According to r²SCAN-D4//ωB97X-D3(BJ), the gas-phase EI fragmentation CF₂ICF₂I + e⁻ → [CF₂I]⁺ + CF₂I + 2e⁻ (parent molecule: tetrafluoro-1,2-diiodoethane) has a minimum energy thermochemically required for the reaction at 0 K of 11.43 eV. According to PBE0-D3(BJ)//ωB97X-D3(BJ), the gas-phase dissociative ionization e⁻ + IrF(CO)3 → Ir(CO)3 + F⁺ + 2 e⁻ (remark: not checked against measurements) has a minimum energy thermochemically required for the reaction at 0 K of 21.96 eV.